With r2SCAN+rVV10, we obtain for InNaS$_{2}$ [No. 3] an energy of formation of -1.08 eV/atom. With r2SCAN, we obtain for Mo2SiB2 [Cmcm] a volume of 11.4 Å³/atom.